DFT results

Within HSE06 (partly with r²SCAN force constants) + T-matrix and Boltzmann transport, Bi on C's site in 3C-SiC in F-43m (charge +1, no free-carrier scattering, 1e20 defects/cm³, 300 K, relaxation-time approximation) (remark: the same calculation in r2SCAN missed its lab check on dopants that give free carriers; the defect's scattering is probably a little low) is found to have a phonon frequency at 50% cumulative lattice thermal conductivity of 6.1 THz and a phonon mean free path at 50% cumulative thermal conductivity of 100 nm. A substitutional chlorine atom in Si was studied in r²SCAN with HSE06 band edges (remark: a charge may not be stable), where its (+2/+1) level relative to the valence band maximum equals 0.21 eV and its (+2/+1) level's depth below the conduction band minimum equals 0.93 eV. Within r²SCAN on r²SCAN+rVV10 geometries, one HCl molecule in phosphosilicate glass with one P to eight Si (modelled as Si32P4O74) (remark: not checked against measurements; the glass is a bond-switching model; for the intact gas, which may also react with the glass; in some cells a lower path may be missing) is found to have a median Ea for permeation (highest transition state on the easiest route through the glass vs. the free gas, n = 5 cells) of 1.39 eV and a 5-cell median of the bottleneck energy on the easiest diffusion path through the glass, relative to the most stable site of 1.59 eV. Within HSE06 hybrid DFT, wurtzite-structure AlN with 6.25% cation-site occupancy by hafnium and 2.08% charge-compensating metal-site vacancies (stress-free, one quasi-random Al44Hf3N48 cell) (remark: this method missed its lab check) is found to have a theoretical band gap Eg (counting any defect levels) of 3.9 eV. Within TASK on r²SCAN geometries, N-doped SiGe (F-43m, 7.3×10²⁰ cm⁻³, 3.12% of Ge sites substituted) (ordered alloy, periodic array of neutral dopants, at the undoped r2SCAN lattice, site symmetry 3m, no spin-orbit coupling) (remark: not checked against measurements; the conduction band edge is ill-defined) is found to have a doping-induced shift of the lowest level of the split conduction band edge (minority spin) of -0.205 eV, a spectral weight of the lowest component of the split conduction band minimum in the minority-spin channel of 37 %, a change in energy with doping of the next-to-lowest level split from the bottom of the conduction band, for minority spin of 0.062 eV, a spectral weight of the 2nd-lowest sublevel of the split CB edge for minority spin of 22 %, a shift on doping of the third-lowest level into which the conduction band edge splits (minority spin) of 0.192 eV and a spectral weight of the third-lowest level into which the conduction band edge splits (minority spin) of 33 %. Within HSE06 (partly with r²SCAN force constants) + T-matrix and Boltzmann transport, manganese on the gallium site in GaN (charge -1, 5 unpaired electrons, no free-carrier scattering, averaged over directions) (remark: the same calculation in r2SCAN missed its lab check on dopants that give free carriers; the defect's scattering is probably a little low; leaves out scattering by the defect's spin or reorientation) is found to have a number density of defects degrading the 300 K lattice thermal conductivity by 10% of 2.9e+19 cm^-3 and a number density of defects degrading the 300 K lattice thermal conductivity by 50% of 4e+20 cm^-3. HCHO adsorbed on δ-Ni2Si(100) (b < a < c setting) with Ni termination was studied in rev-vdW-DF2 (remark: this method missed its lab check), where its adsorption energy E_ads (negative = bound) equals -1.08 eV and its E_f [CH4(g)/H2O(g)/H2(g) reference] equals 1.26 eV. Au adatom on a freestanding h-BN monolayer was studied in r²SCAN+rVV10 (remark: such values missed their lab check), where its (+1/0) level relative to the valence band maximum equals -0.20 eV, its Fermi-level position of the +1/0 charge-state transition, with the vacuum level as zero equals -6.25 eV, its (0/-1) level relative to the valence band maximum equals 2.95 eV and its Fermi-level position of the 0/-1 charge-state transition, with the vacuum level as zero equals -3.09 eV. 1-octanethiol adsorbed on clean (111) facet of Cu (1.48 nm² cell) was studied in transition-state theory on optB88-vdW//r²SCAN+rVV10 (remark: not checked against measurements), where its Ea(molecular desorption, 250 °C) in the Arrhenius rate law equals 1.43 eV, its log10 of the molecular desorption rate constant in s⁻¹ at 150 °C equals 2.0, its log10 of the molecular desorption rate constant in s⁻¹ at 250 °C equals 5.3, its log10 of the molecular desorption rate constant in s⁻¹ at 350 °C equals 7.5 and its log10 of the molecular desorption rate constant in s⁻¹ at 450 °C equals 9.1. Within rev-vdW-DF2, Pt in place of one Ru atom 2.1 Å below the Al/Ru-terminated RuAl(110) surface is found to have a height h of Pt above the top atoms of the bare surface of -2.13 Å, a distance of Pt from the ideal lattice position of 0.02 Å, a distance between Pt and the closest Al atom of 2.62 Å, a distance between Pt and the closest Ru atom of 2.96 Å, a net charge on platinum (Bader partitioning) of -2.03 e and a max. host atom displacement of 0.07 Å. the aqueous conversion of [VOCl2(OH)(H2O)2] (distorted octahedral, singlet) to [VOCl2(OH)] (tetrahedral, singlet) (balanced by liquid water) was studied in ωB97M-V/SMD//B3LYP-D4 with no outer waters (remark: not checked against measurements), where its ΔG°(25 °C) equals -2.2 kJ/mol. Within HSE06-D3(BJ)//r²SCAN+rVV10, the reaction [C4H10O3Si]H* + MoO2Cl2 → [C4H10O3Si]MoO2Cl* + HCl at a full inhibitor layer of butyltrihydroxysilane (bound by Si(nBu)(OH)3 + NH2* → SiC4H11O3* + NH3; 3.4 per nm²) on amorphous Si3N4 with 4.3 NH2 and 4.3 NH per nm² (1.16 nm² cell) (remark: not checked against measurements; its edge-sharing tetrahedra may be unusually reactive; one patch of a glass that a learned potential made; the separated products may be too high; the slab has a lower form) is found to have a ΔE, separated reactants → separated products of -0.05 eV.